DFT results

compound	space group	method	remark	energy of mixing from MoGe2 and VGe2 in the I4/mmm structure [meV/atom]
orthorhombic VMoGe4	Cmmm	LDA	doubtful: it includes the strain energy of another functional's geometry	0.067